Simulation summary

Na2LiWO3F3 [R3, #146] was studied in DSH, where its computed direct gap E_g,dir equals 8.584 eV. Within LC-ωPBE, C2H6O2 [P212121] is found to have a computed direct gap E_g,dir of 13.35 eV. Within WC, Sr2TeSe2 [I4/mmm, #139] is found to have a computed direct gap E_g,dir of 1.276 eV. CsNaBr2 [P4/nmm] was studied in r²SCAN, where its computed direct gap E_g,dir equals 4.849 eV. Within HSE06+D3(BJ), C22H12N2O2S [P-1, #2] is found to have a computed direct gap E_g,dir of 1.559 eV. CdH12TeO9 [R3] (on the lattice of MgH12TeO9) was studied in GW (G0W0@HSE06), where its computed direct gap E_g,dir equals 7.066 eV. Within M06-2X, wadsleyite (dimagnesium silicate) is found to have a computed direct gap E_g,dir of 9.940 eV. In experiments on Mg2SiO4 (forsterite, Pnma), the band gap is 8.7 eV (300 K, normal-incidence specular reflectance). Within evGW0@r2SCAN, Ga2Al4As3Sb3 [P3m1] is found to have a computed direct gap E_g,dir of 0.996 eV.